compound & space group & system & method & result \\
\hline
Na2SnAs2 & Ibam & - & r2SCAN meta-GGA & formation energy -0.43 eV/atom \\
ZnSc2S4 & - & nanosheet, at the lattice parameters of ZnAl2S4 & HSE06 hybrid DFT & computed band gap 0.00 eV \\